Computed values

Formula  Symmetry  Case  Method  Remark  Result
CoSi  P2$_1$3  B20 structure, relaxed shear on (001) along [010]  RPBE  the same calculation in r2SCAN missed its lab check  ideal shear strength τ$_{max}$ (first peak of true stress vs. strain) 14.3 GPa
AlN  F-43m  under (111)[1-10] shear, all other stress components relaxed  r²SCAN  this method missed its lab check  ideal shear strength τ$_{max}$ (first peak of true stress vs. strain) 15.0 GPa; theoretical shear strength normalised by the shear modulus 0.161
Si  Fd-3m  ordered substitutional alloy with Ti occupying 1/16 of the Si sites, neutral Si$_{15}$Ti supercell, space group F-43m, (111)[11-2] shear, all other stress components relaxed  PBEsol  not checked against measurements; the structure may change to another form before the highest stress; the unstrained cell is only metastable, so the peak may mark the guest's rearrangement and not the crystal's failure; earlier instabilities weren't tested; the guest probably rearranges at a first, lower peak  ideal shear strength (a later, higher peak of the true stress) 4.32 GPa
Al$_3$Ta  I4/mmm  D0₂₂, shear (110)/[1-11], all other stress components relaxed  RPBE  the same calculation in r2SCAN missed its lab check; in r2SCAN an instability sets in before the peak  ideal shear strength τ$_{max}$ (first peak of true stress vs. strain) 12.6 GPa
O$_2$Zr  Pca2$_1$  polar orthorhombic, shortest axis b and longest a, shear system (110)[001], other five stress components relaxed  r²SCAN  this method missed its lab check; the functionals may not fail in the same way; the crystal gives way abruptly  ideal shear strength τ$_{max}$ (first peak of true stress vs. strain) 5.61 GPa
NNb  Fm-3m  (110)[1-10] shear with a fixed superimposed hydrostatic pressure of 4 GPa, other stresses relaxed to their hydrostatic values, stress and strain in excess of the hydrostatic preload  PBEsol  not checked against measurements; in r2SCAN the structure is unstable, or nearly so, even before it's strained; earlier instabilities weren't tested  ideal shear strength τ$_{max}$ (first peak of true stress vs. strain) 29.9 GPa; engineering shear strain γ at the ideal shear strength 17.5 %
HfB2  P6/mmm  AlB2-type structure, in shear on (10-10) along [-12-10], other stresses relaxed  r²SCAN  this method missed its lab check  ideal shear strength τ$_{max}$ (first peak of true stress vs. strain) 41.6 GPa; theoretical shear strength normalised by the shear modulus 0.149
In  I4/mmm  bct, sheared along [1-11] on (011), all other stress components zero  r²SCAN  this method missed its lab check; in r2SCAN the structure is unstable, or nearly so, even before it's strained; so low a stress is rough, and there may be a later peak; the functionals may not fail in the same way; earlier instabilities weren't tested  ideal shear strength τ$_{max}$ (first peak of true stress vs. strain) 0.23 GPa; theoretical shear strength normalised by the shear modulus 0.050